crystal, space group, system, functional, remark, result, experimental value
Ge2 Se1 Sn2 Te3, No. 8, -, DFT-LDA, doubtful: the gap is so narrow that the bands may be inverted, harmonic average of the effective mass of holes over crystal directions 0.356 m_e, -
ordered Mg0.5Zn0.5Se, No. 156, "neutral V(Zn) defect, 36-atom cell", DFT (PBEsol), -, total magnetic moment per cell 2 μ_B; largest single-site spin moment (m_max) 0.361 μ_B, -
Hf1 O4 Sn1, No. 14, "(010)-oriented surface, 9.6 Å film", HSE06@PBE, -, computed energy band gap 4.09 eV, -
matlockite-type BaFCl, P4/nmm, "O substituting for F, 12.5% O", PBEsol+D3(BJ), -, total magnetic moment per cell 1 μ_B; largest single-site spin moment (m_max) 0.774 μ_B, -
diarsenic triselenide, No. 12, "two-dimensional crystal, 3 layers", SCAN, -, ionization potential 5.34 eV, -
Au2 Pd1, No. 139, "(001)-oriented surface, 6.0 Å film", EAM (force field), -, surface energy σ 1.10 J/m², -
Fe3 Ni1, No. 65, "(010)-oriented surface, 5.8 Å film", PET-OMat-S (machine-learned potential), -, surface energy σ 2.36 J/m², -
lithium hexafluoroarsenate(V), No. 148, "neutral F(i) defect, 32-atom cell", WC, -, total magnetic moment per cell 1 μ_B; largest single-site spin moment (m_max) 0.671 μ_B, -
O4 Ru1 Ti1, No. 65, -, DFT (PBEsol), -, DOS near EF (about ±0.2 eV) 0.573 states/eV per atom; spin polarization near EF -35.81 %; largest single-site spin moment (m_max) 0.855 μ_B, -
lithium orthotellurate, No. 148, "(10-11)-oriented surface, 15.0 Å film", HSE06@PBE, -, ionization potential 6.27 eV, -
molybdenum mononitride, No. 194, -, DFT-LDA, -, DOS near EF (about ±0.4 eV) 0.403 states/eV per atom, -
tetradymite-type Sb2SeTe2, -, "two-dimensional crystal, 1 layer", PBE+D3(BJ), -, electron affinity χ 4.19 eV, -
ordered Mg0.5Zn0.5O, No. 187, "(11-20)-oriented surface, 8.8 Å film", DFT (PBE), -, average nearest-neighbor distance ⟨dNN⟩ 1.990 angstrom; vertical distance between the film's topmost and bottommost nuclei 7.188 angstrom; separation of the closest pair of atoms 1.956 angstrom, -
TiSb2, -, "(101) film, about 11 Å thick, with Al for the outermost Sb", r2SCAN meta-GGA, -, DOS near EF (about ±0.2 eV) 0.493 states/eV per atom, -
C1 N2 Nb3, No. 187, "neutral V(N) defect, 24-atom cell, from the pure elements", DFT (PBEsol), -, formation energy E_f 4.15 eV, -
C1 Sc2 Se1, No. 160, "neutral V(C) defect, 28-atom cell, from the pure elements", DFT (PBE), -, formation energy E_f 0.52 eV, -
HfO2, -, "(100) film, about 8 Å thick, with Se for the outermost O", DFT (PBEsol), -, electron affinity χ 4.89 eV, -
Hf1 O6 Ru1 Sr2, No. 87, "Cl(O) defect (6-fold site), 16.7% Cl", r2SCAN meta-GGA, "doubtful: the average over energy may be far from the value at the Fermi level itself, and can even change the other way", DOS near EF (about ±0.4 eV) 0.130 states/eV per atom; spin polarization near EF -84.01 %, -
Cd3 S2 Se1, No. 8, -, DFT (PBEsol), -, computed largest gap near EF 0.806 eV; computed HOMO-LUMO energy gap ΔEHL 0.806 eV, -
Bi2 Sb4 Se4 Te5, -, two-dimensional crystal, rSCAN, doubtful, ionization potential 5.50 eV, -
3C-carborundum, No. 216, -, DFT-LDA, -, computed energy band gap 1.31 eV, "band gap 2.3 eV (β (cubic, 3C))"
Hf1 Sn1 Te4, No. 74, "Cl(Te) defect (next to 2 Hf and 1 Sn), 6.25% Cl", r2SCAN meta-GGA, -, lattice parameter a 7.939 angstrom; unit cell dimension b 8.303 angstrom; c-axis length 12.23 angstrom; average distance from the dopant site to its 3 nearest neighbors 2.906 angstrom; ΔV/V (per-atom volumes) 0.559 %, -
S4 Sn1 Zr1, No. 10, "two-dimensional crystal, 1 layer", HSE06 hybrid DFT, -, computed energy band gap 1.19 eV, -
Ga1 In1 S1 Te1, No. 31, "(100)-oriented surface, 8.2 Å film", PBE0@PBE, -, computed energy band gap 1.63 eV, -